Ni2Cu3 (space group I4/mmm), +2% uniaxial strain along [110] / PBEsol (remark: doubtful) / average DOS within approximately ±0.2 eV of the Fermi level 0.804 states/eV per atom
GaAlNSb (space group R3m) / LDA (remark: doubtful) / average DOS within approximately ±0.2 eV of the Fermi level 0.248 states/eV per atom / ⟨vF⟩ 9.073 10⁵ m/s
BaCaNb2O6 (space group P4/mmm), +5.4% shear strain between [001] and [110] / r2SCAN+D3(BJ)-ATM / average DOS within approximately ±0.2 eV of the Fermi level 0.243 states/eV per atom / strain energy 7.564 meV atom⁻¹ / τ 3.429 GPa
TiRuPtAl (space group P4mm, no. 99) / PBE / average DOS within approximately ±0.2 eV of the Fermi level 0.517 states/eV per atom / ⟨vF⟩ 3.317 10⁵ m/s